r2SCAN gives triclinic ZnCd₅S₄Te₂ [P1] a formation energy of -0.72 eV/atom.

PET-MAD-S 1.6 (machine-learned potential) predicts that tetragonal Rb₂Cd₂H₄ClF [I4/mmm] has a formation energy of -0.79 eV/atom.

PBEsol predicts that cubic Cr₂Ir [Fd-3m] has a formation energy of -0.11 eV/atom.

rVV10 gives Ta2Mo2S7Se [P3m1] a formation energy of -1.00 eV/atom.

WC gives tetragonal LaAu₄Ag₂ [I4/mmm] a formation energy of -0.41 eV/atom.

vdW-DF-C09 predicts that trigonal MoTaC₂ [P3m1] (remark: doubtful: it includes the strain energy of another functional's geometry) has a formation energy of -0.04 eV/atom.

PBEsol predicts that orthorhombic HfTaWMo [Cmm2] has a formation energy of 0.04 eV/atom.

BEEF-vdW gives Na3LiCl3Br [P4/mmm] a formation energy of -1.88 eV/atom.